| Compound | Space group | Method | Modulus of rigidity [GPa] | Young's modulus E [GPa] | ν | Crystal density [g/cc] | Inverse volume compressibility [GPa] | Elastic anisotropy index Aᵁ | experimental value |
|---|---|---|---|---|---|---|---|---|---|
| CaHfZrIr2 | I-4m2 | r2SCAN meta-GGA | 34.3 | 94.5 | 0.38 | 10.4 | 128 | 0.55 | - |
| Mg2HfRh3 | P-3m1 | r2SCAN meta-GGA | 75.4 | 195 | 0.29 | 9.58 | 155 | 0.01 | - |
| MgPd4Bi | C2/m | r2SCAN meta-GGA | 27.2 | 76.0 | 0.40 | 10.8 | 123 | 1.6 | - |
| VNi5In | P4/mmm | r2SCAN meta-GGA | 70.2 | 184 | 0.31 | 8.42 | 162 | 0.62 | - |
| C34H44 | P-1 | r2SCAN+rVV10 | 5.2 | 13.6 | 0.30 | 1.19 | 10.9 | 5.5 | - |
| AsP3 | Pm | r2SCAN+rVV10 | 21.7 | 53.5 | 0.23 | 3.30 | 25.2 | 6.0 | - |
| Rb4Hg3F10 | I4/mmm | r2SCAN meta-GGA | 13.4 | 36.8 | 0.37 | 5.71 | 47.8 | 1.5 | - |
| CdS2O7 | P2_1/c | r2SCAN meta-GGA | 14.9 | 36.0 | 0.21 | 3.42 | 19.8 | 0.98 | - |
| Y3Al2Sn4 | C2/m | r2SCAN meta-GGA | 35.0 | 87.8 | 0.26 | 5.76 | 58.5 | 1.0 | - |
| Sr8CaP6 | R-3 | r2SCAN+rVV10 | 19.5 | 50.5 | 0.30 | 3.45 | 38.5 | 2.5 | - |
| Ag3Zn4F12 | Im-3 | r2SCAN meta-GGA | 29.7 | 81.0 | 0.37 | 5.52 | 101 | 0.00 | - |
| ScPtGe | Pnma | r2SCAN meta-GGA | 53.2 | 143 | 0.34 | 9.97 | 144 | 0.74 | - |
| Ti4VN5 | C2/m | r2SCAN meta-GGA | 196 | 478 | 0.22 | 5.52 | 285 | 0.11 | - |
| Sc2NiIr | Fm-3m | r2SCAN meta-GGA | 53.2 | 142 | 0.34 | 8.75 | 147 | 0.45 | - |
| Sc3MgPt4 | P4/mmm | r2SCAN meta-GGA | 40.9 | 112 | 0.37 | 11.3 | 144 | 1.2 | - |
| Zr3NbAl8 | R3m | r2SCAN meta-GGA | 100 | 238 | 0.19 | 4.71 | 128 | 0.02 | - |
| Y7Ta3O18 | P-1 | r2SCAN meta-GGA | 87.8 | 225 | 0.28 | 6.76 | 168 | 0.32 | - |
| Ba2PN3 | P-1 | r2SCAN meta-GGA | 33.1 | 87.3 | 0.32 | 5.58 | 79.4 | 2.0 | - |
| Ta2V3Rh | P6_3/mmc | r2SCAN meta-GGA | 95.0 | 251 | 0.32 | 11.4 | 230 | 0.01 | - |
| CaLa2Mn3O9 | P-3c1 | r2SCAN+U | 74.1 | 196 | 0.32 | 6.03 | 181 | 0.39 | - |
| ScIr4Ga3 | P4/mmm | r2SCAN meta-GGA | 80.6 | 216 | 0.34 | 14.7 | 223 | 1.5 | - |
| TiCoZn | Cmcm | r2SCAN meta-GGA | 67.7 | 175 | 0.29 | 7.16 | 142 | 0.60 | - |
| Ti8C4O3N | R-3m | r2SCAN meta-GGA | 165 | 405 | 0.23 | 5.15 | 251 | 0.01 | - |
| SrLa5Bi6 | C2/m | r2SCAN+rVV10 | 23.0 | 59.7 | 0.30 | 7.67 | 48.7 | 2.6 | - |
| NaMg4V3O12 | I-42d | r2SCAN meta-GGA | 57.8 | 149 | 0.29 | 3.41 | 116 | 0.16 | - |
| Ba2MgAu6Si | R-3m | r2SCAN meta-GGA | 20.3 | 55.3 | 0.36 | 10.2 | 66.5 | 0.72 | - |
| Na2TiSi4O11 | I4/m | r2SCAN meta-GGA | 50.4 | 120 | 0.19 | 2.82 | 63.1 | 0.55 | density = 2.75 g/cm³ (narsarsukite) |
| Y2Ga2GeSi | Amm2 | r2SCAN meta-GGA | 47.9 | 120 | 0.26 | 5.77 | 82.7 | 0.41 | - |
| Ba2Pt7O18 | P-1 | r2SCAN meta-GGA | 72.4 | 186 | 0.28 | 9.77 | 139 | 0.45 | - |
| NbWPd | P4/nmm | r2SCAN meta-GGA | 85.6 | 229 | 0.34 | 13.1 | 233 | 0.14 | - |
| SrMgV(PO4)2 | P-1 | r2SCAN+U | 41.9 | 107 | 0.28 | 3.74 | 73.9 | 1.5 | - |
| ordered Ba0.5Ca0.5RuGe | P4mm | r2SCAN meta-GGA | 29.5 | 72.3 | 0.22 | 6.15 | 32.4 | 3.1 | - |